First-principles data

Crystal, Symmetry, Case, Theory, Remark, Result
Pt(111) slab with a single B-for-Pt substitution at 2.3 Å depth, -, B moves off-site on relaxation, rev-vdW-DF2, -, height of B above the clean surface's top atoms -1.09 Å; displacement of B from the lattice site 1.96 Å; distance from B to the nearest Pt 2.05 Å; Bader charge of B 0.74 e; largest displacement of a host atom 0.18 Å
CaTiO3 perovskite, -, "commensurate (001) film on SrVO3, space group P21/m, indexed on the pseudocubic cell with a ≤ b", r2SCAN+rVV10, not checked against measurements, lattice constant a 3.818 Å; lattice constant b 3.818 Å; lattice constant c 3.805 Å; volume per formula unit 55.47 Å³; mean bond angle at the anions that join octahedra 154.4 degrees; largest deviation of a cell angle from 90° 0.9 degrees
a-SiO2 with a surface OH coverage of 4.1 per nm², -, "reaction [C4H7O2]* + Ru(tmm)(CO)3 → [C4H7O2]Ru(tmm)(CO)2* + CO (Ru(tmm)(CO)3 = tricarbonyl(trimethylenemethane)ruthenium) at a full inhibitor layer of butanoic acid (bound by nPrCOOH + OH* → C4H7O2* + H2O; 3.4 per nm²), less one molecule per cell,, surface cell area 1.45 nm²", r2SCAN+rVV10, not checked against measurements; an unconfirmed saddle; one patch of a glass that a learned potential made; the slab has a lower form, transition-state energy (relative to the separated reactants) 1.11 eV; activation barrier (from the adsorbed state) 1.73 eV
uncovered (0001) face of alpha-phase Al2O3, -, "reaction H2S → SH* + H* (dissociative adsorption), 1.37 nm² supercell", RPBE//r2SCAN+rVV10, r2SCAN+rVV10 missed its lab check on barriers, activation barrier (from the adsorbed state) 0.09 eV; transition-state energy (relative to the separated reactants) -0.41 eV; reverse barrier 0.58 eV
S substituting for Ti at the metastable form of the coincidence interface of C54 TiSi2(001) with N-terminated TiN(111), -, "substituting on the most compressed Ti site, one solute atom per 1.38 nm², matched at 7:19 surface cells, rotated by 4.2°, TiN strained by -3.1% and -3.6%, with a the shortest axis and c the longest", DFT (r2SCAN), "not checked against measurements; an idealized interface, with no sites tried inside the TiN; the clean interface may be only metastable; the solute relaxes over 1 Å off that site", segregation energy from a substitutional site in bulk TiSi2 (negative if bound) -1.75 eV
polar o-ZrO2 with 6.25% of the cations replaced by Y and 1.56% of the O sites left vacant as compensation, -, "biaxially strained (-2%) (001) film, one Zr30Y2O63 special quasi-random supercell, monodomain state, direction 1 the long axis and direction 3 the polar axis, with P measured from fluorite", r2SCAN+rVV10, not checked against measurements, piezoelectric constant e31 -0.44 C/m²; piezoelectric constant e32 -1.97 C/m²; piezoelectric constant e15 0.02 C/m²; piezoelectric constant e24 0.83 C/m²
the reaction CH3NCH2CHN(CH2)CH3* → CH3NCH2CH* + CH3NCH2* on Ni/Si-terminated NiSi(111), -, -, rev-vdW-DF2, not checked against measurements, reaction energy (each species adsorbed separately) -1.42 eV
a-InGaZnO4, -, "O atom (neighbours Zn at 2.04 Å (which has 4 O), In at 2.08 Å (5 O), Zn at 2.09 Å (4 O), In at 2.11 Å (5 O); 2.75 Å from the defect) at an O vacancy (charge 0; the missing O was bonded to 2 In and 1 Zn; nearest metals Zn at 1.7 Å, In at 1.8 Å, In at 2.2 Å, Zn at 2.7 Å and Zn at 3.1 Å)", r2SCAN with a full core hole, such values missed their lab check; a learned potential made the glass, shift of the onset of the O K-edge absorption (relative to the same atom without the defect) -0.54 eV; shift of the centroid of the O K-edge absorption (relative to the same atom without the defect) -0.03 eV
amorphous ternary oxide containing indium and zinc in a mole ratio of 1 to 3, -, "Zn atom (bonded to 4 O; 3.17 Å from the defect) at an O vacancy (charge +2; the missing O was bonded to 1 In and 3 Zn; nearest metals In at 2.1 Å, Zn at 2.3 Å, Zn at 2.7 Å, Zn at 3.1 Å and Zn at 3.2 Å)", DFT (r2SCAN), "not checked against measurements; a learned potential made the glass; without the cell's charged background, about 0.2 eV higher per unit of positive charge; with the core hole its sign may differ", initial-state Zn 1s binding-energy shift (relative to its element's mean in the defect-free film) 0.67 eV; initial-state Zn 1s binding-energy shift (relative to the same atom without the defect) 0.39 eV
a-HfO2-coated a-SiO2, -, "O atom (bonded to 1 H at 0.96 Å, 1 Si at 1.71 Å and 1 Hf at 2.24 Å; bonded to the added H; 1.8 Å into the amorphous SiO2 from the interface) at interstitial H (charge +1; 2.3 Å into the amorphous SiO2 from the interface) in a stack", PBEsol ΔSCF on HSE06 geometries, atoms' shifts narrowly missed their lab check; one small model of the interface; includes a wider rearrangement of the stack; atoms move off their sites; includes this model's interface dipole, core-level O 1s binding-energy shift (relative to the mean line inside the amorphous HfO2 without the defect) 3.36 eV; initial-state part of the O 1s shift (relative to the mean line inside the amorphous HfO2 without the defect) 1.86 eV; final-state (screening) part of the O 1s shift (relative to the mean line inside the amorphous HfO2 without the defect) 1.50 eV
alpha-quartz GeO2, -, "H interstitial (H_i), charge 0, spin 1/2, about C1 symmetry, nucleus: O with 2 Ge at 1.73 to 1.78 Å, 1.78 Å from the atom with the most spin", r2SCAN on HSE06 geometries, this charge is never the stable one, quadrupole coupling eQVzz/h of ¹⁷O -7.25 MHz; net spin on the atom (in its Voronoi cell) 0.040 electrons
pristine Cu(111), -, "ordered monolayer of the carboxylic acid C19H38O2 (R-COOH → RCOO* + ½ H2, R = octadecyl), 5.21 × 10¹⁴ molecules/cm², 2 per cell", rev-vdW-DF2, this kind of calculation missed its lab check; such tilts were far too large, mean tilt of the tails from the surface normal 26 degrees
"H-covered Si(001)-2×1, with one C atom just under the site", -, "reaction H(g) + H* → H2(g) (abstraction by a radical) at a surface Si atom, 2.36 nm² cell", rev-vdW-DF2//r2SCAN+rVV10, not checked against measurements, "adsorption energy before reaction (negative if bound) -0.07 eV; reaction energy (from the separated reactants to the separated products) -1.20 eV; reaction energy (from the separated reactants to the adsorbed products, before desorption) -1.25 eV; desorption energy of the gaseous product 0.05 eV"
a-In2O3, -, "O atom (bonded to 4 In; 3.69 Å from the defect) at interstitial H (charge -1; as H on metal; nearest metals In at 1.9 Å, In at 1.9 Å, In at 2.7 Å, In at 2.7 Å and In at 3.4 Å)", LAK on r2SCAN geometries, such values missed their lab check; a learned potential made the glass; usually not the lowest form at this charge; includes a lasting rearrangement of the glass, quadrupole coupling C_Q of ¹⁷O 2.76 MHz
gaseous Zn(OH)2, -, name: dihydroxozinc, ωB97M-V//ωB97X-D3(BJ), -, O 2p share of the orbital emptied by vertical ionization 94 %; root-mean-square radius of the orbital emptied by vertical ionization 1.2 Å
wurtzite GaN, P63mc, "Nb-on-Ga substitution (Nb_Ga), overall spin moment 0 μB when the defect charge is +2, 1 μB when it is +1", HISS, "such barriers missed their lab check, and real ones can be far lower", Marcus capture barrier (electron capture at charge +2) 0.19 eV; classical capture barrier from the configuration-coordinate curves (hole capture at charge +1) 1.15 eV; Marcus capture barrier (hole capture at charge +1) 1.11 eV
amorphous Ga2O3, -, "Ga atom (neighbours O at 1.87, 1.88, 1.89 and 2.28 Å; H at 1.69 Å; nearest metal Ga at 2.83 Å; 1.69 Å from the defect) at an O vacancy holding one H (charge 0; as H on metal; the missing O was bonded to 3 Ga; nearest metals Ga at 1.7 Å, Ga at 2.0 Å, Ga at 2.2 Å, Ga at 3.0 Å and Ga at 3.4 Å)", DFT (r2SCAN), not checked against measurements; a learned potential made the glass; this method's Ga and In couplings were 30 to 70% too small in two measured radicals; the isotropic part lacks core polarization; this form is never the stable one in HSE06, isotropic ⁶⁹Ga hyperfine coupling 754 MHz; principal ⁶⁹Ga hyperfine value (smallest in size) 727 MHz; principal ⁶⁹Ga hyperfine value (middle in size) 730 MHz; principal ⁶⁹Ga hyperfine value (largest in size) 806 MHz
amorphous In-Ga-Zn-O (In:Ga:Zn = 2:1:1), -, "O atom (bonded to 3 In and 1 Ga; 3.21 Å from the defect) at interstitial H (charge +1; as a hydroxyl; nearest metals Zn at 2.3 Å, In at 2.6 Å, In at 2.7 Å, In at 2.9 Å and In at 2.9 Å)", DFT (r2SCAN), such values missed their lab check; a learned potential made the glass, quadrupole coupling C_Q of ¹⁷O -3.48 MHz; field-gradient asymmetry η 0.48
beta-Si3N4, -, "Y-on-Si substitution (Y_Si), charge 0, spin 1/2, about Cs symmetry, nucleus: N with 3 Si at 1.75 to 1.78 Å, 2.84 Å from the atom with the most spin, mean of 2 alike", hybrid DFT (HSE06), -, net p spin on the atom (in its PAW sphere) 0.069 electrons
gas-phase reaction Ga(GeH3)Cl2 → GaCl2 + GeH3, -, -, PBE0-D3(BJ), -, Ga-Ge distance to the leaving ligand in the reactant 2.408 Å; total Wiberg-Mayer bond order to the leaving ligand 0.93; relaxed force constant of the bond that breaks 141 N/m; Bader charge on the leaving ligand in the reactant 0.03 e; electronic dissociation energy to unrelaxed fragments 280 kJ/mol
Y3Tl5, Cmcm, "r2SCAN cell and atomic positions, with c > a > b", r2SCAN+SOC, -, ballistic conductance per area (across the (111) plane) 0.271 ×10¹⁵ S/m²
the reaction Sc(cyclo[CCHCHCHCH])CpCl* → ScCpCl* + cyclo[CCHCHCHCH]* on Al/Sc-terminated Al3Sc(111), -, -, RPBE//rev-vdW-DF2, this method puts whole depositions too far uphill, reaction energy (each species adsorbed separately) -0.07 eV
HfZrO4, Cmmm, "interstitial Cr, in the growth that favours it most, with chemical potentials relative to the elements of 0 eV for Cr", r2SCAN with HSE06 band edges, a lower state may be missing; the defect may not keep this charge in a larger cell; an unsure finite-size correction; not checked against measurements, formation energy with Fermi level at valence band top (charge +6) -9.97 eV
5-layer stack of BN in Ab Ca Ac Cb Bc stacking, -, "stacking written from the bottom layer up, anion sites capitalized", HSE06 on r2SCAN+rVV10 geometries, not checked against measurements, calculated band gap 5.55 eV